We ran r2SCAN ΔSCF on HSE06 geometries on a Si atom (bonded to 1 F at 1.61 Å and 3 Si at 2.31 to 2.42 Å; bonded to the added F; 1.5 Å into the Si from the interface) at an O vacancy with added 2 F (charge 0; 0.4 Å into the amorphous SiO2 from the interface) in a stack of SiO2 on Si(001) (model 2) (remark: atoms' shifts narrowly missed their lab check; one small model of the interface; the frozen core made Si's shifts 12% too large in test molecules) and found that its E_B(Si 2p, with defect) − E_B(Si 2p, same atom without defect) is -0.08 eV.